Calculated properties

We ran GGA-PBEsol on the (001) surface plane of Ta₆Mo (No. 12) (7.2 Å film) and found that its work function is 3.83 eV.

When the (100) surface plane of InAl₆ (No. 12) (9.4 Å film) is calculated with GGA-PBEsol, the work function is 4.12 eV.

We ran LDA+SOC on a sheet of ZrTe2 (P-3m1) (3 layers) and found that its work function is 5.08 eV.

We ran PW91 on the (100) surface plane of AuCu₂Sn (No. 40) (6.7 Å film) and found that its work function is 4.48 eV.

When the (001) surface plane of bcc Mo (11.0 Å film) is calculated with LDA, the work function is 4.24 eV. As measured, it has a work function of 4.5 eV (single crystal, (001) face, thermionic emission).

When the (10-10) surface plane of TaMo₃N₄ (No. 164) (9.9 Å film) is calculated with GGA-PBEsol, the work function is 4.70 eV.

When a (001) film of LaSe (about 9 Å thick, with Mn for the outermost La) is calculated with GGA-PBE, the work function is 4.42 eV.

We ran GGA-PBE on the (001) surface plane of B27 TiSi (9.9 Å film) and found that its work function is 4.08 eV.

We ran LDA on the (100) surface of GaAl2 (C2/m) (7.0 Å film) and found that its work function is 3.99 eV.

When a (001)-cut slab of Ta₂NbGe₆ (about 14 Å thick ({0001} on the underlying hexagonal axes), with Hf for the outermost Ta) is calculated with optB86b-vdW, the work function is 4.06 eV.

When the (110) surface of WGeSi (I4mm) (4.6 Å film) is calculated with GGA-PBE, the work function is 4.47 eV.

When the (100) surface plane of ordered Sn₀.₅Si₀.₅ (No. 51) (8.6 Å film, hydrogen-capped) is calculated with GGA-PBE, the work function is 4.09 eV.

We ran GGA-PBE on the (11-20) surface plane of Sc₂Al (No. 194) (4.9 Å film) and found that its work function is 3.40 eV.

We ran GGA-PBE on the (101) surface plane of Cu₂TlSe₂ (No. 139) (11.0 Å film) and found that its work function is 5.21 eV.

We ran GGA-PBEsol on the (11-20) surface plane of MnFeNi (No. 156) (3.7 Å film) (remark: doubtful) and found that its work function is 4.55 eV.

We ran GGA-PBEsol on a (110)-cut slab of CaAu₂Cd (about 7 Å thick, with In for the outermost Ca) and found that its work function is 4.48 eV.